Calculated properties

| Compound | System | Theory | Remark | Absolute IR intensity A per cell (E-field perpendicular to the surface) [km/mol] |
|---|---|---|---|---|
| Si(001)-(2×1):Cl surface (termination intact outside the sites involved) | band of the Se-H stretch of SeH bonded to Si (one mode per cell) at the reacting site after the step H2Se(g) → SeH* + H* (at the two atoms of one dimer (bare Si and bare Si)), cell area 2.4 nm² | r2SCAN+rVV10 | not checked against measurements; this method's intensities are noisy on Si and Ge, and weak ones by twofold or more; the product may have lower forms | 0.2 |
| β-Si$_3$N$_4$(0001) surface terminated with 6.0 NH$_2$ and 6.0 NH per nm² | band of the antisymmetric N-H stretch of weakly hydrogen-bonded NH2 bonded to Si (9 modes per cell), cell area 1.5 nm² | rev-vdW-DF2 | not checked against measurements | 33 |
| alpha-cristobalite SiO$_2$ (101) surface carrying 4.9 × 10¹⁴ single silanols/cm² | band of the bend of OH bonded to Si (mixed with the umbrella of CH3 bonded to Si; the highest in wavenumber of 3 such; one mode per cell) at the reacting site after the step O-H* + SiMe2(NMe2)2 → O-SiMe2(NMe2)* + HNMe2, cell area 1.6 nm² | r2SCAN+rVV10 | not checked against measurements; the product may have lower forms | 53 |